DFT results

fragmentation pathway [SiF3Br]⁺ → SiF3 + [Br]⁺ (gas phase)
functional: ωB97M-V//ωB97X-D3(BJ)
remark: not checked against measurements
dissociation energy at 0 K: 4.49 eV

amorphous indium gallium zinc oxide with an atomic ratio of In:Ga:Zn = 5:1:6, Zn atom (bonded to 4 O; 2.37 Å from the defect) at an O vacancy (charge 0; the missing O was bonded to 1 In and 3 Zn; nearest metals In at 1.5 Å, Zn at 1.5 Å, Zn at 2.4 Å, Zn at 2.9 Å and In at 3.5 Å)
functional: r²SCAN
remark: not checked against measurements; a learned potential made the glass; it may ionize in a larger cell; with the core hole its sign may differ
initial-state Zn 1s binding-energy shift (relative to its element's mean in the defect-free film): 0.56 eV
initial-state Zn 1s binding-energy shift (relative to the same atom without the defect): 0.57 eV

RuSi(110) surface (CsCl prototype) with one oxygen adatom per simulation cell, in-plane cell area 96 Å²
functional: LAK + Boltzmann transport
remark: the same calculation in r2SCAN missed its lab check on pure metals; a wider cell would probably scatter more
diffuseness 1 - p of electron scattering (share of drift momentum lost, 0 if specular): 0.371
added resistivity times thickness per surface of a thick film (averaged over current directions): 11.99 μΩ cm nm
added resistivity times thickness per surface of a thick film (current along [001]): 6.76 μΩ cm nm
added resistivity times thickness per surface of a thick film (current along [1-10]): 17.34 μΩ cm nm
diffuse-scattering cross-section per defect: 7.7 Å²
rise in resistivity times thickness over the clean surface's, scaled to one defect per nm²: 2.49 μΩ cm nm

hydroxylated monoclinic HfO2 (-111) facet with 2.3 terminal OH and 2.3 μ-OH groups per nm², O atom (in H2HfO2; bonded to H and Hf) of the adsorbed product of the step O-H* + O-Hf(OH)3* → (O)2Hf(OH)2* + H2O (earlier: HfCl4 binds at O-H and loses Cl as HCl, then H2O replaces the grafted group's Cl with OH, releasing HCl (three times)), at a coverage of 0.76/nm²
functional: HSE06 ΔSCF on r2SCAN+rVV10 geometries
remark: its lab check passed, but had no case like this; the product may have lower forms
core-level O 1s binding energy (from the vacuum level of the adsorbate-free surface, calibrated to one measured line): 537.16 eV
core-level O 1s binding-energy shift (relative to the substrate's own line): 1.96 eV

lone Mo adatom on the Ti-alloyed Co(0001) surface, with Ti in 25% of top-layer sites
functional: r2SCAN+rVV10
remark: this method missed its lab check on metal adatoms; the added element's arrangement is assumed
adsorption energy from the free atom (negative if bound): -4.171 eV

am-InGaZnO4, O atom (bonded to 3 In and 1 Zn; 2.23 Å from the defect) at an O vacancy (charge +2; the missing O was bonded to 2 In and 2 Zn; nearest metals Zn at 2.2 Å, In at 2.3 Å, In at 2.4 Å, Zn at 2.5 Å and Zn at 3.4 Å)
functional: r²SCAN
remark: such values missed their lab check; a learned potential made the glass
quadrupole coupling C_Q of ¹⁷O: 3.59 MHz
field-gradient asymmetry η: 0.33

substitutional H at the Ti site 1.0 Å below the Si-terminated C54-TiSi2(111) surface, axes a < b < c, H sits at the side of the vacancy, whose formation is included
functional: BEEF-vdW on rescaled rev-vdW-DF2 geometries
remark: the same calculation in rev-vdW-DF2 missed its lab check on pure metals; the clean surface is partly reconstructed
substitution energy (H taken from gaseous ½ H2, Ti returned to solid Ti): 2.45 eV
segregation energy (from the like site 4.7 Å deep, negative if this site is favored): -1.68 eV

Cl substituting for Ti at the coincidence interface of C54 TiSi2(001) with Ti-terminated TiN(111), one solute atom per 1.38 nm², matched at 7:19 surface cells, rotated by 4.2°, TiN strained by -3.1% and -3.6%, with a the shortest axis and c the longest
functional: RPBE
remark: the same calculation in r2SCAN missed its lab check; an idealized interface, with no sites tried inside the TiN; the host has moments that may be an artifact; the interface was relaxed in a higher electronic state; the conductor would break within itself first
Rice-Wang change in the work of separation per solute atom (negative if embrittling) (solute on the TiSi2 fracture surface): -3.12 eV